formula  system  functional  remark  Mo 3d5/2 core-electron binding energy (CEBE) from E_F on a scale anchored to one measured line [eV]  E_B(Mo 3d5/2) − E_B(substrate Mo 3d5/2) [eV]  Mo 3d5/2 initial-state shift vs. the substrate line [eV]  final-state term of ΔE_B(Mo 3d5/2) relative to the substrate peak [eV]
Mo(110), with half a layer of O in threefold hollows (2×1)  surface Mo atom (bonded to 2 O and 10 Mo, and to Cl of the adsorbate; 1.0 Å below the adsorbate-free surface's top heavy atom) beside reacted AlCl3 (split into AlCl2 (on O) and Cl (on Mo)), coverage 0.89 per nm²  r2SCAN ΔSCF on r2SCAN+rVV10 geometries  its lab check passed, but had no case like this; other products may be lower  228.36  0.47  0.62  -0.15